Simulation summary

La2Au2Ga [P4/mbm] by PET-MAD-S 1.6 (machine-learned potential) → G_VRH 16.39 GPa, VRH-averaged elastic modulus E 45.50 GPa, elastic tensor component C11 72.70 GPa, elastic tensor component C12 64.33 GPa, elastic tensor component C13 59.96 GPa, elastic tensor component C33 100.8 GPa